Computed values

Crystal  Space group  Case  Theory  Remark  Surface energy per unit area [J m-2]
(100) Ag1 Al2 Cu1 Se4 surface  I4̄2m, No. 121  slab thickness = 14.0 Å  r2SCAN+D3(BJ)  doubtful: it includes the strain energy of another functional's geometry  1.1
(112̄0) As2 Cr1 Sc1 surface  R3̄m, No. 166  slab thickness = 3.8 Å  mBEEF  doubtful: it includes the strain energy of another functional's geometry  1.1
(010) Al1 Cu4 surface  P2₁/m, No. 11  slab thickness = 8.3 Å  MACE-MPA-0 (machine-learned potential)  -  1.3
(100) Br2 Cl4 Cs2 Te1 surface  I4/mmm, No. 139  slab thickness = 7.5 Å  HISS  doubtful: it includes the strain energy of another functional's geometry  0.1
(101) Mg1 N2 Zr1 surface  I4₁/amd, No. 141  slab thickness = 4.0 Å  TM  doubtful: it includes the strain energy of another functional's geometry  1.6
Pt5Cu4  I4/mmm  (100) surface, 4.0 Å film  LDA  doubtful: it includes the strain energy of another functional's geometry  2.5
TiCuB  Cmcm  (001) surface, 7.5 Å film  LDA  doubtful: it includes the strain energy of another functional's geometry  3.2
(100) chromium diphosphide surface  C2/m, No. 12  slab thickness = 7.1 Å  PBEsol  -  1.8
(110) Au2 Ba1 In1 Sn1 surface  P4/nmm, No. 129  slab thickness = 4.9 Å  r2SCAN  -  0.6
Ti2C  P-3m1  (11-20) surface, 9.1 Å film  rev-vdW-DF2  doubtful: it includes the strain energy of another functional's geometry  2.8
(010) Pt5 Ta1 surface  Cmmm, No. 65  slab thickness = 17.7 Å  EAM (force field)  -  1.9
(100) Mn1 Si2 V1 Y1 surface  I4̄m2, No. 119  slab thickness = 5.7 Å  r2SCAN  doubtful  2.0
VCr4Al  P4/mmm  (101) surface, 8.2 Å film  PBEsol  -  3.1
(010) Be2 Mg1 S3 surface  Cc, No. 9  slab thickness = 5.5 Å  PBEsol+D3(BJ)  doubtful: it includes the strain energy of another functional's geometry  0.9
(010) Cu1 Rh5 Y6 surface  Cmmm, No. 65  slab thickness = 14.3 Å  r2SCAN  -  1.3
(101̄0) Ir1 Pt1 Ti1 surface  P6₃/mmc, No. 194  slab thickness = 11.3 Å  PBEsol  -  2.2